Compound  System  Functional  Remark  C_Q(¹¹⁵In) [MHz]  Asymmetry η<sub>Q</sub> of the quadrupole coupling tensor
amorphous InGaZnO4 of low density (5.53 g/cm³)  In atom (bonded to 6 O at 2.05 to 2.35 Å), defect-free, quenched sample 5  r2SCAN  such values missed their lab check, which had only other elements; a learned potential made the glass  -149  0.55